Simulation summary

[r2SCAN+rVV10] Sn2O3 (tin sesquioxide) (P2_1/c, No. 14): volume per atom = 13.8 Å³/atom
[SOGGA] Sc2SeP (R-3m): volume per atom = 18.8 Å³/atom